| Compound | Functional | Remark | Zero-point energy correction to the reaction enthalpy [kJ mol⁻¹] |
|---|---|---|---|
| Co(CH2CHCH2)(CO)2 + SiH2Cl2 → Co(CH2CHCH2)(SiH2Cl)Cl(CO)2 (gas phase, oxidative addition) | ωB97X-D3(BJ) | a species has a lower, rearranged form; the path may end in a higher isomer of the product | 8.4 |